Simulation summary

formula	system	method	remark	result
NH2/H-terminated Si(100)-(2×1) (one of each per dimer, all NH2 on the same side of the dimer row)	band of the rock of CH3 bonded to Si (the highest in wavenumber of 3 such; 3 modes per cell) at the reacting site after the step N-H* + SiMe3(NMe2) → N-SiMe3* + HNMe2, slab model with a cell area of 1.2 nm²	r2SCAN+rVV10	the product may have lower forms	harmonic wave number of the lowest-energy mode in the band 840 1/cm; upper end of the band's harmonic frequency range 863 1/cm
β-Si3N4(0001) with 6.0 NH2 and 6.0 NH per nm²	band of the rock of NH2 bonded to Si (2 modes per cell) at the reacting site before the step N-H* + SiMe3Cl → N-SiMe2Cl* + CH4, 1.5 nm² cell	r2SCAN+rVV10	such values missed their lab check in r2SCAN+rVV10; less sure, as it couples to atoms that were held	harmonic wave number of the lowest-energy mode in the band 856 1/cm; upper end of the band's harmonic frequency range 888 1/cm; band position in the harmonic approximation with the electric vector perpendicular to the surface 888 1/cm; harmonic vibrational frequency (E ∥ surface) 873 1/cm
α-cristobalite SiO2(101) with 4.9 Si-CH3 per nm²	band of the antisymmetric deformation of CH3 bonded to Si (16 modes per cell), slab model with a cell area of 1.6 nm²	r2SCAN+rVV10	such values missed their lab check in r2SCAN+rVV10	harmonic wave number of the lowest-energy mode in the band 1421 1/cm; upper end of the band's harmonic frequency range 1463 1/cm
(10-10) face of AlN whose topmost Al atoms each carry one NH2 and whose topmost N atoms each carry one H	band of the rock of CH3 bonded to N (mixed with the antisymmetric N-C stretch of CH3 bonded to N; the 2nd highest in wavenumber of 3 such; 10 modes per cell) at the reacting site after the step N-H* + Hf(NMe2)4 → N-Hf(NMe2)3* + HNMe2, slab model with a cell area of 0.9 nm²	r2SCAN+rVV10	noisy force constants; the product may have lower forms	harmonic wave number of the lowest-energy mode in the band 1070 1/cm; upper end of the band's harmonic frequency range 1159 1/cm; band position in the harmonic approximation with the electric vector perpendicular to the surface 1121 1/cm; harmonic vibrational frequency (E ∥ surface) 1127 1/cm